optB88-vdW gives W3MoSi8 [P4/mmm] a density of states within about 0.4 eV of the Fermi level of 0.115 states/eV per atom. DD-r2SCANH predicts that Ba₂InPO₆ [Fm-3m] (ε_biax = +2.25% in the (001) plane, all other strains zero) has a theoretical band gap of 2.6 eV. HSE06+D3(BJ) predicts that TaBSe [R-3m] has an energy of formation of -1.0 eV/atom. DFT-r2SCAN gives SrPdCl6 [R-3m] (remark: doubtful) a mean electron mass of 0.36 m_e. HISS+SOC predicts that Ba₂SrMg [F-43m] has a theoretical band gap of 0.0 eV. DFT-PBEsol gives Hg₄CdSeTe₄ [R3m] (+2.4% [11-20]/[0001] shear strain) a lowest optical phonon at the zone centre (negative if imaginary) of 15.78 cm⁻¹. DFT-PBEsol predicts that TaHfW₄Mo₂ [P-4m2] has a bulk modulus of 265 GPa. DFT-r2SCAN predicts that In₂Al₂AsP₃ [P-4m2] has an elastic Debye temperature of 370.8 K. optB86b-vdW predicts that SnSiO4 [Pnc2] has a volume of 10 Å³/atom. PET-OMat-S (machine-learned potential) gives InGaAl₄P₂As₄ [Cm] (fixed InGaAl₄P₂Sb₄ cell) (remark: without LO-TO splitting) a top optical phonon of 333 cm-1. MS-PBEl predicts that Si₆SnC₂Ge₃ [Fmm2] (remark: doubtful: it includes the strain energy of another functional's geometry) has an energy of mixing from Si2CGe and Si2SnGe in the Fmm2 structure of 0.890 meV/atom. MS-PBEl predicts that AlB3N3Sb [R3m] has a density of states within about 0.2 eV of the Fermi level of 0.137 states/eV per atom. rVV10 predicts that Te₂AsPSe [C2/m] has a shear modulus (Hill average) of 22.74 GPa, a Young's modulus (Hill average) of 56.92 GPa, a highest zone-centre vibration of the computed cell of 262.7 cm⁻¹ and a Poisson's ratio (Hill average) of 0.251. optB88-vdW predicts that Mo3P [Pm-3n] (on the lattice of V3P) has a density of states within about 0.2 eV of the Fermi level of 0.486 states/eV per atom. HISS gives La₃Hf₂ScGa₆ [Cmmm] (remark: doubtful: the cell and its end members may not have kept one structure) an energy of mixing from LaScGa2 and LaHfGa2 in the P4/mmm structure of -0.197 meV/atom. DFT-HSE06 gives RbSrSbCl₆ [P312] (fixed RbCaSbCl₆ cell) (remark: without LO-TO splitting) a top optical phonon of 250 cm-1. DFT-HSE06 gives WAl₅ [R32] (uniaxially strained by +1.2% along [1-100]) a volume of 15 Å³/atom. DFT-r2SCAN gives BaMnGa₂Ge [P4/mmm] ((100) biaxial strain, ε = +1.2%) a lowest optical phonon at the zone centre (negative if imaginary) of 99.13 cm⁻¹. PET-MAD-S 1.6 (machine-learned potential) gives Fr₂AsOF₅ [I4mm] an elastic constant C44 of 5.05 GPa, a Poisson's ratio (Hill average) of 0.355, a longitudinal speed of sound in a polycrystal of 2.433 km/s, a transverse speed of sound in a polycrystal of 1.153 km/s and an elastic Debye temperature of 139.8 K. DFT-r2SCAN predicts that Hf₂CS [R-3m] has a phonon-limited resistivity at 300 K of 35 μΩ cm. DFT-r2SCAN predicts that Cu₂InGaTe₄ [I-4] ((110) biaxial strain, ε = +2.25%) has a volume of 30 Å³/atom. DFT-PBEsol predicts that Ru₂IrSi₃ [P4/mmm] has a density of states within about 0.2 eV of the Fermi level of 0.530 states/eV per atom, a shear modulus (Hill average) of 63.26 GPa, a Young's modulus (Hill average) of 176.2 GPa, an elastic constant C11 of 317.8 GPa, an elastic constant C12 of 295.9 GPa and an elastic constant C13 of 207.9 GPa. r2SCAN+D3(BJ)-ATM gives monoclinic Cu₂GeS₃ ((001) biaxial strain, ε = -1.5%) a volume of 18 Å³/atom. DFT-PBEsol predicts that HgInAlTe₄ [I-4] has an elastic constant C13 of 23.59 GPa, an elastic constant C33 of 39.65 GPa, an elastic constant C44 of 22.50 GPa, a Poisson's ratio (Hill average) of 0.274, a longitudinal speed of sound in a polycrystal of 2.787 km/s and a transverse speed of sound in a polycrystal of 1.556 km/s.